Calculated properties

Q: What does PBEsol on HSE06 geometries give for a nearest-neighbor F(i)–B(Ga) pair in GaN (charge 0, spin 1/2, about Cs symmetry, nucleus: Ga with 4 N at 1.94 to 1.96 Å, 2.97 Å from the atom with the most spin, mean of 2 alike) (remark: the isotropic part lacks core polarization)?
A: The isotropic ⁶⁹Ga hyperfine coupling a is -1.39 MHz and the axial ⁶⁹Ga hyperfine coupling b (A∥ = a + 2b) is 0.70 MHz.